elementary step MoO2I2* + Al* ⟶ MoO2I* + AlI* on Al-precovered Mo(110) at 14.3 Al per nm², 1.12 nm² cell
functional: harmonic transition-state theory on optB88-vdW//rev-vdW-DF2
remark: the same calculation in rev-vdW-DF2 missed its lab check on clean surfaces' barriers; it may split as it lands; only an estimate, as no saddle converged; may be too fast, as any rise to the separated fragments isn't counted
log10 of the forward rate constant in s⁻¹ at 200 °C, per site at unit coverages: 6.4
log10 of the forward rate constant in s⁻¹ at 300 °C, per site at unit coverages: 7.5
log10 of the forward rate constant in s⁻¹ at 400 °C, per site at unit coverages: 8.2

amorphous In-Ga-Zn oxide (In:Ga:Zn = 1:1:4), O atom (bonded to 1 In, 2 Ga and 1 Zn; to 1 In and 2 Ga without the defect; 2.63 Å from the defect) at interstitial H (charge +1; as a hydroxyl; nearest metals Zn at 2.4 Å, Ga at 2.4 Å, Zn at 2.6 Å, In at 2.7 Å and Ga at 2.8 Å)
functional: HSE06 on r²SCAN geometries
remark: such values missed their lab check; a learned potential made the glass; includes a lasting rearrangement of the glass
oxygen-17 quadrupolar coupling C_Q: 4.20 MHz